At the rev-vdW-DF2 level, paired Co_W and O_Se substitutionals at adjacent sites in free-standing monolayer 2H-WSe2 shows a favored charge state with the Fermi energy at the gap centre of 0.00 e.